Calculated properties

Calculations on Cs2Rb2Au2HCl (P2/m) with HISS yield a longitudinal speed of sound in a polycrystal of 2.003 km/s, a transverse speed of sound in a polycrystal of 1.118 km/s and an elastic Debye temperature of 107.4 K.
With HSE06, we obtain for MgZrTeO6 (P312) (+3% biaxial strain in the (11-20) plane) a lattice constant a of 5.349 Å, a lattice constant c of 4.670 Å, a density of 5.001 g/cm³, a mean distance to the nearest neighbour of 1.964 Å, a shortest distance from Mg to its first shell of neighbours of 2.147 Å and a longest distance from Mg to its first shell of neighbours of 2.526 Å.